Formula & Symmetry & Theory & Lowest zone-center optical phonon frequency (negative if imaginary) [cm⁻¹] \\
\hline
ScAgCs2Cl6 & Fm-3m, cubic & PBEsol & 43.36 \\